Within HSE06, Li2BeCl4 (space group #62) is found to have a computed band gap of 7.82 eV.
When Fe (Im-3m) is measured, the cohesive energy is 4.31 eV per atom (sublimation energy). When Fe (α, bcc, Im-3m) is measured, the density is 7.87 g/cm³ (298 K). Fe (iron) (space group #225) was studied in r2SCAN, where its calculated density equals 7.38 g/cm3, its formation energy with respect to competing phases equals 285 meV per atom, its cohesion energy equals 4.38 eV per atom and its total density of states (TDOS) at EF equals 0.87 per eV per atom.
Mg2SeS (space group R-3m) was studied in r2SCAN, where its computed band gap equals 2.66 eV.
Within r2SCAN, VP2 (vanadium diphosphide) (space group #12) is found to have a shear modulus of 130 GPa and an E of 308 GPa.
Within r2SCAN, wolframite-type magnesium molybdate(11-1) surface (space group #13) is found to have a specific surface energy of 0.75 J/m².
MgCdTe2 (space group P-4m2) was studied in HSE06, where its computed band gap equals 2.37 eV.
NbCuSi (space group #129) was studied in r2SCAN, where its energy released in the reaction with solid sulfur equals 1.37 eV per S atom and its first-stage gravimetric S uptake capacity equals 14.9 %.
Within r2SCAN, MgIn2Cl4 (space group #55) is found to have a net magnetization of 0.00 μ_B/atom.
Zr3V3C(110) surface (space group #227) was studied in r2SCAN, where its specific surface energy equals 2.00 J/m².
Mo9O26 (space group P2/c) was studied in r2SCAN+U, where its shear modulus equals 50 GPa and its E equals 128 GPa.
Within r2SCAN+rVV10, 2H-niobium diselenide (space group #194) (remark: the magnetic order is undecided) is found to have a net magnetization of 0.29 μ_B/atom.
Within r2SCAN+rVV10, LiNiSbO4 (space group #91) is found to have an E_f of -1.71 eV per atom.
Cu2InGaS4 (space group #82) was studied in r2SCAN+rVV10, where its average volume per atom equals 19.6 Å3/atom.
Ca5Si2N6 (space group #15) was studied in diffusion Monte Carlo on cohesion (with LDA's fixed nodes, against r2SCAN), where its diffusion Monte Carlo correction to the cohesive energy equals -0.12 eV per atom.
The (001) surface of ZnBeSi2N4 (space group Pc) was studied in r2SCAN, where its specific surface energy equals 2.31 J/m².
Within derived from ABINIT (r2SCAN) and from the RPA on formation and cohesion (on r2SCAN's orbitals), shandite-type Rh3Pb2Se2 is found to have a RPA formation energy minus that of the density functional of 0.018 eV per atom.